DFT results

PBEsol on HSE06 geometries predicts that the C-Ge pair (C_i–Ge_Si) in c-silicon (charge +1, spin 1/2, about Cs symmetry, nucleus: Si with 4 Si at 2.34 to 2.36 Å, 3.28 Å from the atom with the most spin, mean of 2 alike) (remark: sensitive to the k-mesh) has a net spin on the atom (in its Voronoi cell) of 0.023 electrons.